ωB97X-D3(BJ) run on gaseous BCpMe2, name: (cyclopentadienyl)dimethylborane finished: length of the shortest bond between central B and ligand C = 1.570 Å, longest B–C distance from the central atom to a ligand = 3.303 Å, angle C-B-C = 121 °, θ_min(C–B–Cp) = 97 °, largest C–B–Cp(centroid) angle = 140 °